Simulation summary

| compound | symmetry | system | theory | remark | result |
|---|---|---|---|---|---|
| monoclinic HfO2 | P21/c | Ru on Hf's site, net spin 2 μB at charge 0 and 1 μB at charge -1 | r2SCAN meta-GGA | such energies were too low in their lab check | vertical optical emission energy, conduction band to defect, charge 0 before capture 1.58 eV; vertical optical transition energy for electron ionization at q = -1 3.13 eV |
| formation of the Fe(CO)3⁻ product ion from gas-phase Fe(CO)3(N2)⁻ by N2 loss | - | - | ωB97M-V//ωB97X-D3(BJ) | not checked against measurements; a ground state's spin is unsure | reaction energy for dissociation at 0 K 0.70 eV |
| otherwise H-passivated 4H-SiC(000-1) surface with bilayer-high steps | - | reaction SiHCl(g) → SiHCl* (addition to dangling bonds; the Si atom bridges the two sites) at two neighbouring atoms of a step's edge (bare Si and bare Si), surface supercell of 2.62 nm² | RPBE//r2SCAN+rVV10 | not checked against measurements; a structure isn't fully relaxed; its electronic state is in doubt; one of the step's bonds has already formed | reactant adsorption energy (negative if bound) -2.42 eV |
| zinc- and molybdenum-codoped wurtzite GaN, with 12.5% and 4.17% of cation sites occupied, respectively | - | fully relaxed, single Ga40Zn6Mo2N48 SQS | DFT (PBEsol) | not checked against measurements; the gap is narrow, which makes responses unsure | stiffened longitudinal acoustic velocity along c 7.42 km s⁻¹ |
| the gas-phase dissociation GaH2(NMe3) → GaH(NMe3) + H | - | - | PBE0-D3(BJ)//ωB97X-D3(BJ) | not checked against measurements | BDE at 0 K 1.97 eV |
| corundum (Al2O3) | - | Sb incorporated on the Al sublattice, neutral charge state | DFT (PBEsol) | - | nearest-neighbor Sb–O distance (3 O atoms) 2.10 Å; stretching force constant between antimony and each of its 3 nearest oxygen atoms 7.9 eV/Å²; 4th to 6th shortest Sb–O interatomic distance 2.26 Å; k_stretch(Sb–O) for the 4th–6th nearest O 2.5 eV/Å² |
| bare NiSi(010), in the setting Pnma, whose b is the shortest axis | - | C atom (in C4F5; bonded to F and 2 C, and to Si of the surface) of reacted hexafluorobutadiene (split into C4F5 (on Ni and Si) and F (on Si)), coverage 0.89 per nm² | PBEsol ΔSCF on r2SCAN+rVV10 geometries | its lab check passed, but had no case like this; the thin slab distorts; the surface is metastable, as it has a lower form; other products may be lower | carbon 1s electron binding energy below the Fermi level after calibration against a single experimental peak 285.85 eV |
| gas-phase ligand exchange between WF6 and SiH2Cl2 to form WClF5 and SiH2ClF | - | - | transition-state theory with Eckart tunneling on r2SCAN-D4//ωB97X-D3(BJ) | not checked against measurements | decadic logarithm of the reaction rate constant in cm³ per molecule per second at 100 °C in the high-pressure limit -31.2; decadic logarithm of the reaction rate constant in cm³ per molecule per second at 200 °C in the high-pressure limit -27.7; decadic logarithm of the reaction rate constant in cm³ per molecule per second at 300 °C in the high-pressure limit -25.4; decadic logarithm of the reaction rate constant in cm³ per molecule per second at 400 °C in the high-pressure limit -23.8 |
| additional Bi atom in F-doped silica glass (SiOF) with 7% F | - | charge +3, Fermi level at the gap centre, ⟨lowest-energy site⟩ averaged over the simulation cells | r2SCAN+rVV10 on r2SCAN geometries | not checked against measurements; the glass is a bond-switching model | insertion energy relative to bulk Bi 7.32 eV; dissolution energy with respect to a free Bi atom 4.78 eV |
| cleavage of an isolated Ga(CF3)⁺ ion into CF3⁺ and a neutral gallium atom | - | - | ωB97M-V//ωB97X-D3(BJ) | not checked against measurements | reaction energy for dissociation at 0 K 3.23 eV |
| In in place of one Si atom 3.5 Å below the Ni-terminated δ-Ni2Si(100) surface | - | axes b < a < c | RPBE on rescaled rev-vdW-DF2 geometries | the same calculation in rev-vdW-DF2 missed its lab check on pure metals; the clean slab may be magnetic | substitution energy E_sub with InH3 gas minus 3/2 H2 as the In reservoir and solid Si as the Si reservoir 0.25 eV |
| gas-phase BeCl homolysis to Be and Cl | - | - | PBE0-D3(BJ)//ωB97X-D3(BJ) | not checked against measurements | BDE at 0 K 4.15 eV |
| single gas-phase pair of neutral H and K atoms | - | lowest state found, referenced to the free atoms | scalar-relativistic PBE0 | not checked against measurements | interatomic potential energy U(r) at r = 0.25 Å 335.2 eV; interatomic potential energy U(r) at r = 0.3 Å 238.9 eV; interatomic potential energy U(r) at r = 0.35 Å 174.2 eV; interatomic potential energy U(r) at r = 0.4 Å 128.6 eV; interatomic potential energy U(r) at r = 0.45 Å 95.93 eV; interatomic potential energy U(r) at r = 0.5 Å 72.34 eV |
| reaction SiH3Cl* → SiH2Cl* + H* on Ru/Si-terminated CsCl-type RuSi(110) | - | - | rev-vdW-DF2 | not checked against measurements | reaction energy with each species adsorbed separately -0.01 eV |
| single gas-phase pair of neutral Ge and Cd atoms | - | lowest state found, referenced to the free atoms | scalar-relativistic MP2 | not checked against measurements | interatomic potential energy U(r) at r = 1.3 Å 43.21 eV; interatomic potential energy U(r) at r = 1.4 Å 27.65 eV; interatomic potential energy U(r) at r = 1.5 Å 17.75 eV; interatomic potential energy U(r) at r = 1.6 Å 11.41 eV; interatomic potential energy U(r) at r = 1.8 Å 4.325 eV; interatomic potential energy U(r) at r = 2 Å 1.246 eV |
| single gas-phase pair of neutral He and Kr atoms | - | lowest-energy electronic solution found | scalar-relativistic r2SCAN | - | highest occupied one-electron energy level at an internuclear separation of 0.3 Å -3.25 eV; highest occupied one-electron energy level at an internuclear separation of 0.35 Å -3.21 eV; highest occupied one-electron energy level at an internuclear separation of 0.4 Å -3.13 eV; highest occupied one-electron energy level at an internuclear separation of 0.45 Å -3.09 eV; highest occupied one-electron energy level at an internuclear separation of 0.5 Å -3.13 eV; highest occupied one-electron energy level at an internuclear separation of 0.6 Å -3.24 eV |
| Hf0.5Zr0.5O2 (polar orthorhombic Pca2₁) doped with Ga on 6.25% of the cation sublattice and charge-balanced by vacancies on 1.56% of O sites | - | in-plane lattice fixed to the polar phase's (001) plane at -2% biaxial strain, most stable orientation of this phase, one Hf15Zr15Ga2O63 special quasirandom structure | DFT-LDA | not checked against measurements | shortest pseudocubic lattice parameter 4.886 Å; intermediate pseudocubic lattice constant 5.082 Å; longest pseudocubic lattice parameter 5.207 Å |
| β-Si3N4(0001) with 6.0 OH/nm² and 6.0 NH/nm² | - | reaction O-[C3H9Si]* + Hf(NMe2)4 → O-Hf(NMe2)3* + [C3H9Si]NMe2 (Hf(NMe2)4 = tetrakis(dimethylamido)hafnium) at a full inhibitor layer of (dimethylamino)trimethylsilane (bound by SiMe3(NMe2) + H* → SiC3H9* + C2H7N; 2.0 per nm²), 10 Pa gas pressure, 1.50 nm² cell | transition-state theory on optB88-vdW//r2SCAN+rVV10 | not checked against measurements; from a constrained structure, not a true saddle; the slab has a lower form; with estimated vibrations | lg(r_net / s⁻¹) per site, competing pathways excluded, T = 150 °C -23.5; lg(r_net / s⁻¹) per site, competing pathways excluded, T = 250 °C -19.6; lg(r_net / s⁻¹) per site, competing pathways excluded, T = 350 °C -16.9 |
| the gas-phase dissociative electron attachment e⁻ + CHFBrI → CFBrI + H⁻ | - | - | B2GP-PLYP-D3(BJ)//ωB97X-D3(BJ) | not checked against measurements | thermochemical reaction threshold ΔE(0 K) 3.46 eV |
| reaction Ru(EtCp)(dmpd)* → Ru(dmpd)* + (EtCp)* on Ru(0001) | - | dmpd: 2,4-dimethylpentadienyl | optB88-vdW//rev-vdW-DF2 | the same calculation in rev-vdW-DF2 missed its lab check; an adsorbed state has a lower form, perhaps behind a barrier; a lower path, on which other bonds change too, may exist; DFT didn't follow the whole path; the saddle is mainly another motion than the bond's breaking | energy barrier for the surface reaction from the adsorbed initial state 0.98 eV |
| cyclic adsorbate cyclo[CCCH2CHCHCHCHCH] on a Cu(111) slab | - | - | rev-vdW-DF2 | this method missed its lab check | E_f (vs. CH4(g), H2(g)) 10.19 eV |
| ZrO2 (polar orthorhombic Pca2₁) doped with Yb on 12.5% of the cation sublattice and charge-balanced by vacancies on 3.12% of O sites | - | fully relaxed (zero stress), one Zr28Yb4O62 SQS realization, single ferroelectric domain, Voigt axes 1 ∥ long lattice vector and 3 ∥ P counted from fluorite | r2SCAN+rVV10 | not checked against measurements; uncertain, as one strain is very soft; functionals disagree widely | piezoelectric strain coefficient d33 -0.9 pm/V |
| aqueous equilibrium [InF2(H2O)4]⁺ + F⁻ ⇌ [InF3(H2O)4] | - | - | PBE0-D3(BJ)/SMD//B3LYP-D4 with no outer waters | the same calculation in ωB97M-V/SMD missed its lab check; the method's mean absolute error on like measurements is 8.8 log units; a structure keeps a stray imaginary mode | log10 of the association constant at 25 °C 12.3 |
| breakdown of CHOH already adsorbed on tungsten (110) into CH* and OH* | - | - | harmonic transition-state theory on rev-vdW-DF2 | this method missed its lab check on barriers | log10 k_fwd (s⁻¹) at 200 °C 12.8; log10 k_fwd (s⁻¹) at 300 °C 12.9; log10 k_fwd (s⁻¹) at 400 °C 13.0; log10 of the site-normalized backward rate constant in s⁻¹ at unit coverages, 300 °C -6.7 |